First-principles data

With DFT-PBE, we obtain for ErFe4Si2 [No. 58] (remark: 4f levels left out) a calculated E_CBM − E_VBM over the mesh k-points only (may exceed the true Eg, taken as 0 if below 0.1 eV) of 0.00 eV.